Relaxed structures from a DFT study of these cases:
- tetrakis(dimethylamido)hafnium adsorbed on a full inhibitor layer of (3-aminopropyl)triethoxysilane (bound by APTES + H* → SiC7H18NO2* + C2H6O; 1.7 per nm²) on amorphous HfO2 with 6.7 OH per nm²
- the reaction Hf(NMe2)4 → HfC8H24N4(H)* (in which the surface's O-H bond parts, with what it took from the surface in brackets; Hf(NMe2)4 = tetrakis(dimethylamido)hafnium) at a full inhibitor layer of (3-aminopropyl)triethoxysilane (bound by APTES + H* → SiC7H18NO2* + C2H6O; 1.7 per nm²) on amorphous HfO2 with 6.7 OH per nm²
- the reaction [C7H17NO2Si]H* + Hf(NMe2)4 → [C7H17NO2Si]Hf(NMe2)3* + HNMe2 (Hf(NMe2)4 = tetrakis(dimethylamido)hafnium) at a full inhibitor layer of (3-aminopropyl)triethoxysilane (bound by APTES + H* → SiC7H18NO2* + C2H6O; 1.7 per nm²) on amorphous HfO2 with 6.7 OH per nm²
- the reaction O-H* + Hf(NMe2)4 → O-Hf(NMe2)3* + HNMe2 (Hf(NMe2)4 = tetrakis(dimethylamido)hafnium) at a full inhibitor layer of (3-aminopropyl)triethoxysilane (bound by APTES + H* → SiC7H18NO2* + C2H6O; 1.7 per nm²) on amorphous HfO2 with 6.7 OH per nm²
- tetrakis(dimethylamido)hafnium adsorbed on a full inhibitor layer of (3-aminopropyl)triethoxysilane (bound by APTES + H* → SiC7H18NO2* + C2H6O; 1.7 per nm²), less one molecule per cell, on amorphous HfO2 with 6.7 OH per nm²
- the reaction Hf(NMe2)4 → HfC8H24N4(H)* (in which the surface's O-H bond parts, with what it took from the surface in brackets; Hf(NMe2)4 = tetrakis(dimethylamido)hafnium) at a full inhibitor layer of (3-aminopropyl)triethoxysilane (bound by APTES + H* → SiC7H18NO2* + C2H6O; 1.7 per nm²), less one molecule per cell, on amorphous HfO2 with 6.7 OH per nm²
- the reaction O-H* + Hf(NMe2)4 → O-Hf(NMe2)3* + HNMe2 (Hf(NMe2)4 = tetrakis(dimethylamido)hafnium) at a full inhibitor layer of (3-aminopropyl)triethoxysilane (bound by APTES + H* → SiC7H18NO2* + C2H6O; 1.7 per nm²), less one molecule per cell, on amorphous HfO2 with 6.7 OH per nm²
- the reaction [C7H17NO2Si]H* + Hf(NMe2)4 → [C7H17NO2Si]Hf(NMe2)3* + HNMe2 (Hf(NMe2)4 = tetrakis(dimethylamido)hafnium) at a full inhibitor layer of (3-aminopropyl)triethoxysilane (bound by APTES + H* → SiC7H18NO2* + C2H6O; 1.7 per nm²), less one molecule per cell, on amorphous HfO2 with 6.7 OH per nm²

They can include metastable forms and reference structures, such as a clean host or a free molecule. Learned potentials proposed many of the starting structures, and made any amorphous part.

A slab (C15H55Hf29N5O65Si), relaxed in r2SCAN+rVV10 with the first 49 atoms held:
170
Lattice="11.0452 0 0 -0.3012 10.8186 0 0 0 32.5" pbc="T T F"
H 3.936 6.808 6
O 4.147 7.473 6.655
H 0.503 1.544 7.021
H 2.618 3.776 7.005
O 1.034 0.885 7.479
O 1.971 3.436 7.627
H 6.892 8.544 7.691
O 1.544 9.102 7.869
O 9.528 8.735 8.066
Hf 3.057 7.979 8.209
H 4.377 10.627 8.22
O 2.018 6.307 8.3
O 4.565 9.685 8.312
O 6.901 8.257 8.61
Hf -0.088 9.996 8.559
O 10.165 4.413 8.75
Hf 2.333 1.742 8.914
O 4.261 1.958 8.916
Hf 1.026 4.792 8.981
H 6.879 6.044 8.958
O 9.872 0.572 9.287
O 6.962 5.309 9.578
O 7.571 2.533 9.751
Hf 8.725 8.243 9.782
O 1.72 0.124 9.932
Hf 5.617 9.168 10.042
O 1.548 3.061 10.13
Hf 8.717 4.309 10.109
O 3.958 7.954 10.117
Hf 5.618 2.347 10.356
O 9.403 6.454 10.389
O 10.53 9.066 10.431
O 5.564 0.263 10.567
Hf 8.797 1.012 10.78
O 7.66 9.826 10.836
O 0.983 5.385 10.872
O 5.046 4.194 10.951
O 6.887 7.56 10.973
O 9.74 2.813 11.216
Hf 6.206 5.764 11.69
O 1.466 8.172 11.661
Hf 0.733 10.249 11.7
Hf -0.152 6.857 11.828
Hf 0.517 3.438 11.92
O 7.726 4.499 11.956
O 4.279 2.079 12.061
O 6.846 1.814 12.203
Hf 3.387 7.977 12.179
O 5.192 9.052 12.168
O 9.967 0.152 12.245
O 0.978 1.478 12.332
O 4.175 6.111 12.334
O 10.301 5.029 12.601
O 2.801 10.17 12.552
Hf 5.169 0.3 12.655
Hf 4.02 4.009 12.759
O 9.401 8.086 12.784
Hf 7.374 8.733 12.756
O 2.086 3.837 13.163
O 6.74 6.89 13.465
O 6.674 10.464 13.545
Hf 7.463 3.108 13.626
O 5.75 4.226 13.642
O 0.461 9.885 13.713
O 0.383 6.858 13.91
Hf 10.785 1.055 13.966
O 8.856 1.712 14.234
O 3.035 8.104 14.231
O -0.077 3.147 14.268
O 4.389 0.184 14.544
Hf 10.221 5.144 14.588
Hf 10.164 8.565 14.726
Hf 2.239 10.084 14.748
O 8.274 4.687 14.805
O 7.964 8.761 14.846
H 5.771 4.875 14.96
O 3.195 5.132 15.001
O 1.572 1.206 15.054
O 6.553 1.856 15.128
Hf 7.953 0.147 15.244
Hf 1.871 3.328 15.176
Hf 1.969 6.773 15.341
O 9.675 10.489 15.345
O 3.866 2.806 15.419
Hf 7.401 6.707 15.351
O 9.441 6.827 15.635
O 0.744 5.058 15.84
O 1.001 8.586 15.847
O 5.864 5.335 15.873
Hf 4.944 1.279 16.138
O 6.128 10.558 16.665
O 6.439 7.775 16.789
H 6.041 9.585 16.808
O 3.013 10.636 16.795
H 9.234 2.16 16.924
Hf 4.211 4.621 16.857
H 0.231 1.036 16.968
O 3.096 6.54 17.069
N 8.713 1.337 17.218
H 5.719 7.321 17.241
O 2.324 3.62 17.287
O 5.228 2.809 17.585
H 1.641 4.215 17.619
H 7.895 1.69 17.706
H 8.359 4.267 17.658
H 3.199 7.228 17.746
H 0.195 9.568 17.882
H 9.083 10.27 17.859
C -0.005 0.817 18.01
H 7.31 5.644 18.007
C 9.548 0.5 18.126
H 5.885 3.049 18.262
Si 2.394 10.34 18.266
C 8.018 4.945 18.458
C 0.537 10.439 18.453
H 0.235 1.715 18.593
O 4.784 5.244 18.658
O 2.797 8.782 18.702
H 8.898 5.523 18.788
H 1.451 6.439 18.946
H 6.754 7.583 19.096
H 9.21 0.619 19.161
H 0.307 7.752 19.188
O 3.435 0.535 19.33
H 6.127 0.454 19.258
H 8.885 2.745 19.476
H 0.328 10.217 19.509
H 3.071 3.121 19.563
N 7.387 4.231 19.557
C 1.153 7.231 19.637
C 2.304 8.184 19.906
H 5.835 8.839 19.917
H 3.043 5.441 20.143
C 6.532 8.004 20.076
C 5.687 0.795 20.199
H 5.639 1.886 20.194
C 8.366 3.383 20.205
C 4.315 0.187 20.391
H 1.563 3.628 20.357
Hf 5.662 5.07 20.423
H 3.156 7.661 20.361
C 2.646 3.501 20.49
H 7.468 8.433 20.468
H 4.106 9.918 20.465
H 0.815 6.779 20.573
H 1.989 8.958 20.617
H 9.156 3.964 20.714
H 7.893 2.738 20.946
N 3.286 4.772 20.87
H 6.345 0.488 21.016
N 5.995 7.008 20.981
H 3.871 0.542 21.329
H 2.8 2.766 21.277
N 5.836 4.01 22.216
H 1.69 5.265 22.193
C 2.786 5.262 22.159
H 3.151 6.274 22.335
C 5.864 7.533 22.322
H 4.335 2.566 22.449
H 7.554 5.238 22.357
H 5.176 8.395 22.351
H 6.829 7.885 22.722
C 7.033 4.451 22.915
C 5.225 2.939 22.954
H 3.158 4.62 22.956
H 5.477 6.774 23.006
H 5.91 2.082 23.078
H 7.752 3.631 23.068
H 6.794 4.862 23.909
H 4.932 3.248 23.972

A slab (C13H48Hf29N4O65Si), relaxed in r2SCAN+rVV10 with the first 49 atoms held:
160
Lattice="11.0452 0 0 -0.3012 10.8186 0 0 0 32.5" pbc="T T F"
H 3.936 6.808 6
O 4.147 7.473 6.655
H 0.503 1.544 7.021
H 2.618 3.776 7.005
O 1.034 0.885 7.479
O 1.971 3.436 7.627
H 6.892 8.544 7.691
O 1.544 9.102 7.869
O 9.528 8.735 8.066
Hf 3.057 7.979 8.209
H 4.377 10.627 8.22
O 2.018 6.307 8.3
O 4.565 9.685 8.312
O 6.901 8.257 8.61
Hf -0.088 9.996 8.559
O 10.165 4.413 8.75
Hf 2.333 1.742 8.914
O 4.261 1.958 8.916
Hf 1.026 4.792 8.981
H 6.879 6.044 8.958
O 9.872 0.572 9.287
O 6.962 5.309 9.578
O 7.571 2.533 9.751
Hf 8.725 8.243 9.782
O 1.72 0.124 9.932
Hf 5.617 9.168 10.042
O 1.548 3.061 10.13
Hf 8.717 4.309 10.109
O 3.958 7.954 10.117
Hf 5.618 2.347 10.356
O 9.403 6.454 10.389
O 10.53 9.066 10.431
O 5.564 0.263 10.567
Hf 8.797 1.012 10.78
O 7.66 9.826 10.836
O 0.983 5.385 10.872
O 5.046 4.194 10.951
O 6.887 7.56 10.973
O 9.74 2.813 11.216
Hf 6.206 5.764 11.69
O 1.466 8.172 11.661
Hf 0.733 10.249 11.7
Hf -0.152 6.857 11.828
Hf 0.517 3.438 11.92
O 7.726 4.499 11.956
O 4.279 2.079 12.061
O 6.846 1.814 12.203
Hf 3.387 7.977 12.179
O 5.192 9.052 12.168
O 9.968 0.154 12.244
O 0.982 1.478 12.333
O 4.173 6.111 12.33
O 10.298 5.029 12.595
O 2.804 10.17 12.553
Hf 5.169 0.299 12.652
Hf 4.019 4.004 12.761
O 9.396 8.091 12.787
Hf 7.369 8.729 12.761
O 2.082 3.849 13.166
O 6.738 6.895 13.467
Hf 7.47 3.108 13.624
O 5.76 4.224 13.621
O 6.669 10.464 13.56
O 0.463 9.889 13.713
O 0.379 6.86 13.902
Hf 10.781 1.054 13.962
O 8.851 1.706 14.246
O 3.033 8.113 14.236
O -0.083 3.143 14.253
O 4.384 0.212 14.54
Hf 10.22 5.139 14.579
Hf 10.16 8.57 14.725
Hf 2.242 10.085 14.747
O 8.278 4.685 14.809
H 5.787 4.888 14.902
O 7.953 8.758 14.859
O 3.205 5.169 14.981
O 1.568 1.212 15.06
O 6.563 1.866 15.157
Hf 1.868 3.321 15.17
Hf 7.949 0.145 15.258
Hf 1.942 6.787 15.335
O 9.671 10.487 15.335
O 3.874 2.835 15.353
Hf 7.42 6.708 15.364
O 9.46 6.824 15.629
O 0.747 5.045 15.82
O 5.868 5.352 15.816
O 0.992 8.596 15.845
Hf 4.926 1.312 16.13
O 6.114 10.588 16.688
Hf 4.196 4.703 16.791
O 3.025 10.616 16.781
H 9.375 2.045 16.932
O 6.598 7.679 16.937
H 6.019 9.636 16.894
H 0.355 0.876 16.993
O 2.983 6.509 17.094
N 8.821 1.258 17.261
O 2.357 3.637 17.273
H 5.941 7.187 17.451
O 5.154 2.886 17.569
H 1.676 4.233 17.61
H 3.147 7.215 17.745
H 8.053 1.666 17.786
H 8.711 4.101 17.784
H 9.199 10.169 17.844
C 0.107 0.715 18.043
H 7.846 5.624 17.982
C 9.66 0.391 18.144
H 0.322 9.46 18.096
H 5.834 3.033 18.238
Si 2.518 10.289 18.29
C 8.421 4.865 18.524
O 4.98 5.547 18.455
H 0.323 1.65 18.574
C 0.669 10.384 18.575
O 2.946 8.728 18.694
H 9.345 5.349 18.877
H 9.315 0.478 19.179
H 6.364 0.863 19.197
O 3.662 0.465 19.297
H 7.637 7.682 19.281
H 1.892 6.295 19.364
H 0.652 7.543 19.55
N 7.632 4.316 19.612
H 0.501 10.253 19.653
H 8.786 2.554 19.854
C 1.579 7.147 19.968
C 2.661 8.208 20.004
H 4.662 9.85 20.043
Hf 5.915 5.352 20.106
H 6.874 9.06 20.06
C 4.658 0.066 20.233
C 5.868 0.969 20.166
H 3.117 3.816 20.224
H 5.591 2.015 20.315
C 7.327 8.075 20.254
C 8.408 3.413 20.431
H 3.596 7.788 20.391
H 2.367 9.023 20.675
H 6.583 0.683 20.942
H 9.29 3.908 20.87
N 6.401 7.177 20.917
H 8.233 8.245 20.858
H 1.38 6.795 20.983
H 4.221 0.104 21.24
H 7.804 3.012 21.248
C 3.487 3.664 21.24
H 3.536 2.579 21.409
N 4.784 4.287 21.405
H 2.75 4.074 21.946
H 5.454 8.683 22.066
C 5.962 7.712 22.186
C 5.368 4.034 22.704
H 5.257 7.032 22.673
H 6.344 4.531 22.797
H 5.53 2.958 22.88
H 6.804 7.878 22.877
H 4.737 4.411 23.522

A slab (C7H31Hf28NO65Si), relaxed in r2SCAN+rVV10 with the first 49 atoms held:
133
Lattice="11.0452 0 0 -0.3012 10.8186 0 0 0 30" pbc="T T F"
H 3.936 6.808 6
O 4.147 7.473 6.655
H 0.503 1.544 7.021
H 2.618 3.776 7.005
O 1.034 0.885 7.479
O 1.971 3.436 7.627
H 6.892 8.544 7.691
O 1.544 9.102 7.87
O 9.528 8.735 8.066
Hf 3.057 7.979 8.209
H 4.377 10.627 8.22
O 2.018 6.307 8.3
O 4.565 9.685 8.312
O 6.901 8.257 8.61
Hf -0.088 9.996 8.559
O 10.165 4.413 8.75
Hf 2.333 1.742 8.914
O 4.261 1.958 8.916
Hf 1.026 4.792 8.981
H 6.879 6.044 8.958
O 9.872 0.572 9.287
O 6.962 5.309 9.578
O 7.571 2.533 9.751
Hf 8.725 8.243 9.782
O 1.72 0.124 9.932
Hf 5.617 9.168 10.042
O 1.548 3.061 10.13
Hf 8.717 4.309 10.109
O 3.958 7.954 10.117
Hf 5.618 2.347 10.356
O 9.403 6.454 10.389
O 10.53 9.066 10.431
O 5.564 0.263 10.567
Hf 8.797 1.012 10.78
O 7.66 9.826 10.836
O 0.983 5.385 10.872
O 5.046 4.194 10.951
O 6.887 7.56 10.973
O 9.74 2.813 11.216
Hf 6.206 5.764 11.69
O 1.466 8.172 11.661
Hf 0.733 10.249 11.7
Hf -0.152 6.857 11.828
Hf 0.517 3.438 11.92
O 7.726 4.499 11.956
O 4.279 2.079 12.061
O 6.846 1.814 12.203
Hf 3.387 7.977 12.179
O 5.192 9.052 12.168
O 9.978 0.16 12.24
O 0.992 1.488 12.337
O 4.178 6.115 12.341
O 2.791 10.171 12.543
Hf 5.177 0.297 12.638
O 10.295 5.038 12.598
Hf 4.039 3.977 12.807
O 9.396 8.097 12.793
Hf 7.366 8.725 12.769
O 2.077 3.931 13.149
O 6.741 6.901 13.484
Hf 7.495 3.132 13.596
O 5.807 4.28 13.603
O 6.675 10.471 13.557
O 0.452 9.897 13.717
O 0.384 6.875 13.913
Hf 10.783 1.059 13.96
O 8.857 1.712 14.222
O -0.072 3.152 14.237
O 3.018 8.121 14.241
O 4.395 0.149 14.519
Hf 10.236 5.154 14.582
Hf 10.146 8.583 14.731
Hf 2.232 10.085 14.741
O 8.303 4.682 14.824
H 5.826 4.842 14.921
O 7.954 8.768 14.868
O 1.573 1.229 15.048
O 3.212 5.225 15.022
O 6.566 1.924 15.137
O 3.9 2.855 15.074
Hf 1.877 3.327 15.122
Hf 7.953 0.167 15.25
Hf 7.428 6.695 15.384
Hf 1.934 6.812 15.358
O 9.667 10.507 15.359
O 9.467 6.832 15.631
O 0.759 5.047 15.828
O 5.91 5.272 15.856
O 0.991 8.623 15.858
Hf 4.902 1.363 16.017
O 6.081 10.636 16.637
Hf 4.195 4.755 16.805
H 5.939 9.694 16.843
O 3.005 10.722 16.759
H 0.213 1.143 16.92
H 9.169 2.269 16.873
O 6.633 7.631 16.966
O 3.017 6.561 17.125
N 8.695 1.431 17.202
O 2.396 3.584 17.216
O 4.945 2.819 17.589
H 1.691 4.151 17.555
H 6.074 7.124 17.575
H 7.847 1.752 17.66
H 3.197 7.22 17.81
H 0.223 9.735 17.914
C 0.008 0.984 17.979
H 9.089 10.435 17.993
C 9.562 0.684 18.16
H 4.399 2.525 18.336
Si 2.421 10.512 18.256
H 0.272 1.908 18.505
O 4.911 5.568 18.514
C 0.563 10.626 18.456
O 2.824 8.99 18.781
H 5.589 5.056 18.964
O 3.535 0.802 19.19
H 9.255 0.9 19.189
H 1.602 6.55 19.181
H 0.391 7.837 19.175
H 6.116 0.002 19.264
H 0.354 10.428 19.518
C 1.217 7.403 19.739
H 6.043 1.701 19.759
C 2.307 8.424 19.995
C 5.805 0.679 20.063
C 4.325 0.523 20.349
H 3.151 7.953 20.507
H 0.83 7.04 20.695
H 1.927 9.216 20.651
H 3.831 10.326 20.702
H 6.381 0.444 20.961
H 4.008 1.217 21.133

A slab (C15H55Hf29N5O65Si), relaxed in r2SCAN+rVV10 with the first 49 atoms held:
170
Lattice="11.0452 0 0 -0.3012 10.8186 0 0 0 32.5" pbc="T T F"
H 3.936 6.808 6
O 4.147 7.473 6.655
H 0.503 1.544 7.021
H 2.618 3.776 7.005
O 1.034 0.885 7.479
O 1.971 3.436 7.627
H 6.892 8.544 7.691
O 1.544 9.102 7.869
O 9.528 8.735 8.066
Hf 3.057 7.979 8.209
H 4.377 10.627 8.22
O 2.018 6.307 8.3
O 4.565 9.685 8.312
O 6.901 8.257 8.61
Hf -0.088 9.996 8.559
O 10.165 4.413 8.75
Hf 2.333 1.742 8.914
O 4.261 1.958 8.916
Hf 1.026 4.792 8.981
H 6.879 6.044 8.958
O 9.872 0.572 9.287
O 6.962 5.309 9.578
O 7.571 2.533 9.751
Hf 8.725 8.243 9.782
O 1.72 0.124 9.932
Hf 5.617 9.168 10.042
O 1.548 3.061 10.13
Hf 8.717 4.309 10.109
O 3.958 7.954 10.117
Hf 5.618 2.347 10.356
O 9.403 6.454 10.389
O 10.53 9.066 10.431
O 5.564 0.263 10.567
Hf 8.797 1.012 10.78
O 7.66 9.826 10.836
O 0.983 5.385 10.872
O 5.046 4.194 10.951
O 6.887 7.56 10.973
O 9.74 2.813 11.216
Hf 6.206 5.764 11.69
O 1.466 8.172 11.661
Hf 0.733 10.249 11.7
Hf -0.152 6.857 11.828
Hf 0.517 3.438 11.92
O 7.726 4.499 11.956
O 4.279 2.079 12.061
O 6.846 1.814 12.203
Hf 3.387 7.977 12.179
O 5.192 9.052 12.168
O 9.983 0.168 12.241
O 1 1.498 12.347
O 4.184 6.123 12.353
O 2.783 10.177 12.54
Hf 5.172 0.293 12.635
O 10.292 5.039 12.601
Hf 4.039 3.955 12.822
O 9.396 8.099 12.797
Hf 7.369 8.733 12.764
O 2.066 4 13.157
O 6.743 6.906 13.478
O 6.683 10.479 13.547
Hf 7.491 3.142 13.588
O 5.808 4.303 13.609
O 0.448 9.899 13.719
O 0.377 6.877 13.925
Hf 10.787 1.066 13.967
O 8.862 1.729 14.228
O -0.059 3.16 14.243
O 3.006 8.118 14.243
O 4.413 0.087 14.518
Hf 10.24 5.157 14.584
Hf 10.146 8.588 14.736
O 8.297 4.704 14.816
Hf 2.225 10.086 14.752
O 3.869 2.794 14.89
O 7.949 8.766 14.87
H 5.782 4.866 14.954
O 1.567 1.229 15.058
O 6.564 1.942 15.115
Hf 1.893 3.342 15.118
O 3.226 5.235 15.113
Hf 7.948 0.18 15.244
Hf 7.428 6.695 15.36
Hf 1.932 6.813 15.369
O 9.659 10.51 15.358
O 9.459 6.835 15.648
O 0.751 5.055 15.844
Hf 4.874 1.397 15.95
O 5.888 5.304 15.881
O 0.985 8.633 15.868
O 6.066 10.679 16.624
H 5.895 9.745 16.829
O 3.006 10.784 16.762
H 0.188 1.169 16.904
H 9.107 2.279 16.895
Hf 4.204 4.853 16.936
O 6.643 7.625 16.988
N 8.668 1.417 17.208
O 2.422 3.612 17.223
O 2.969 6.638 17.187
H 5.901 7.202 17.442
O 4.895 2.858 17.507
H 1.685 4.165 17.519
H 8.839 4.614 17.509
H 7.807 1.694 17.67
H 7.231 3.987 17.943
H 3.08 7.325 17.86
C -0.006 1.039 17.969
H 0.261 9.802 17.971
H 9.108 10.45 18.022
C 9.558 0.706 18.17
H 4.348 2.508 18.235
C 8.143 4.435 18.341
Si 2.441 10.648 18.276
H 7.339 6.283 18.36
H 0.237 1.986 18.465
H 9.662 6.597 18.546
C 0.582 10.72 18.48
O 5.022 5.575 18.572
O 2.896 9.164 18.865
H 8.615 3.739 19.036
N 7.808 5.681 19.042
H 6.118 0.377 19.133
O 3.516 1.014 19.146
H 9.254 0.933 19.198
C 9.023 6.417 19.42
H 1.64 6.784 19.374
H 0.454 8.097 19.392
H 0.385 10.558 19.549
H 6.026 2.077 19.665
H 5.521 8.571 19.653
C 5.822 1.042 19.948
H 3.124 4.064 19.926
H 8.739 7.372 19.861
C 1.293 7.655 19.93
C 2.41 8.658 20.121
H 9.6 5.853 20.156
H 7.093 9.141 20.235
C 4.36 0.842 20.294
Hf 5.716 5.622 20.438
C 6.145 8.67 20.547
H 3.257 8.182 20.625
H 3.914 10.662 20.712
H 6.438 0.812 20.819
H 1.862 4.941 20.808
H 2.066 9.484 20.755
C 2.867 4.498 20.897
H 0.938 7.313 20.905
H 4.038 1.572 21.041
H 8.561 4.38 21.037
N 6.354 7.4 21.195
H 5.645 9.381 21.223
N 3.851 5.468 21.319
H 8.15 2.698 21.421
H 2.77 3.662 21.613
N 6.549 4.089 21.587
C 7.952 3.753 21.683
H 8.14 7.976 22.182
C 7.15 7.537 22.394
H 6.02 2.259 22.52
H 4.759 3.507 22.533
C 5.833 3.341 22.603
C 3.488 6.049 22.591
H 2.497 6.532 22.552
H 8.324 3.89 22.712
H 7.308 6.564 22.866
H 4.219 6.803 22.889
H 6.663 8.195 23.131
H 3.433 5.295 23.394
H 6.155 3.631 23.617

A slab (C7H31Hf28NO65Si), relaxed in r2SCAN+rVV10 with the first 49 atoms held:
133
Lattice="11.0452 0 0 -0.3012 10.8186 0 0 0 30" pbc="T T F"
H 3.936 6.808 6
O 4.147 7.473 6.655
H 0.503 1.544 7.021
H 2.618 3.776 7.005
O 1.034 0.885 7.479
O 1.971 3.436 7.627
H 6.892 8.544 7.691
O 1.544 9.102 7.87
O 9.528 8.735 8.066
Hf 3.057 7.979 8.209
H 4.377 10.627 8.22
O 2.018 6.307 8.3
O 4.565 9.685 8.312
O 6.901 8.257 8.61
Hf -0.088 9.996 8.559
O 10.165 4.413 8.75
Hf 2.333 1.742 8.914
O 4.261 1.958 8.916
Hf 1.026 4.792 8.981
H 6.879 6.044 8.958
O 9.872 0.572 9.287
O 6.962 5.309 9.578
O 7.571 2.533 9.751
Hf 8.725 8.243 9.782
O 1.72 0.124 9.932
Hf 5.617 9.168 10.042
O 1.548 3.061 10.13
Hf 8.717 4.309 10.109
O 3.958 7.954 10.117
Hf 5.618 2.347 10.356
O 9.403 6.454 10.389
O 10.53 9.066 10.431
O 5.564 0.263 10.567
Hf 8.797 1.012 10.78
O 7.66 9.826 10.836
O 0.983 5.385 10.872
O 5.046 4.194 10.951
O 6.887 7.56 10.973
O 9.74 2.813 11.216
Hf 6.206 5.764 11.69
O 1.466 8.172 11.661
Hf 0.733 10.249 11.7
Hf -0.152 6.857 11.828
Hf 0.517 3.438 11.92
O 7.726 4.499 11.956
O 4.279 2.079 12.061
O 6.846 1.814 12.203
Hf 3.387 7.977 12.179
O 5.192 9.052 12.168
O 9.978 0.162 12.237
O 0.994 1.488 12.336
O 4.177 6.115 12.34
O 2.79 10.172 12.543
Hf 5.177 0.297 12.639
O 10.293 5.039 12.595
Hf 4.037 3.979 12.798
O 9.395 8.096 12.791
Hf 7.363 8.722 12.77
O 2.078 3.93 13.155
O 6.737 6.897 13.482
Hf 7.492 3.129 13.602
O 5.799 4.271 13.605
O 6.674 10.47 13.555
O 0.454 9.897 13.715
O 0.383 6.874 13.915
Hf 10.778 1.06 13.956
O 8.854 1.711 14.236
O -0.076 3.152 14.224
O 3.016 8.123 14.244
O 4.389 0.161 14.516
Hf 10.231 5.152 14.579
Hf 10.146 8.579 14.726
Hf 2.232 10.088 14.741
O 8.297 4.685 14.821
H 5.816 4.841 14.933
O 7.948 8.76 14.868
O 3.212 5.237 15.036
O 1.56 1.232 15.05
O 6.567 1.917 15.133
O 3.892 2.864 15.102
Hf 1.87 3.324 15.126
Hf 7.945 0.159 15.253
O 9.66 10.498 15.338
Hf 7.425 6.691 15.386
Hf 1.929 6.813 15.365
O 9.466 6.83 15.629
O 0.752 5.041 15.824
O 5.9 5.274 15.862
O 0.992 8.631 15.858
Hf 4.901 1.367 16.023
O 6.07 10.643 16.644
Hf 4.184 4.752 16.813
O 3.001 10.764 16.765
H 0.228 0.875 16.924
H 5.921 9.709 16.878
H 9.22 2.148 16.993
O 6.641 7.618 16.976
O 2.383 3.588 17.231
O 2.959 6.538 17.161
N 8.722 1.303 17.261
H 1.687 4.182 17.543
O 4.984 2.831 17.584
H 6.068 7.118 17.578
H 7.884 1.612 17.744
H 3.13 7.202 17.845
H 9.079 10.235 17.924
C 0.015 0.761 17.987
H 0.304 9.513 18.056
C 9.571 0.468 18.161
Si 2.455 10.52 18.27
H 4.512 2.513 18.368
H 0.253 1.722 18.46
O 4.901 5.57 18.524
C 0.603 10.455 18.531
O 3.089 9.075 18.763
H 5.611 5.075 18.944
H 9.274 0.62 19.204
O 3.419 0.921 19.188
H 0.435 10.316 19.61
H 2.982 6.63 19.945
H 1.763 1.856 20.015
H 3.592 3.526 19.974
C 3.326 8.748 20.135
C 2.775 1.548 20.298
H 1.525 7.579 20.328
H 4.405 8.622 20.265
C 2.596 7.478 20.515
C 3.577 2.75 20.743
H 3.014 9.577 20.782
H 4.604 2.461 20.973
H 2.685 0.832 21.124
H 3.134 3.184 21.641
H 2.745 7.265 21.576
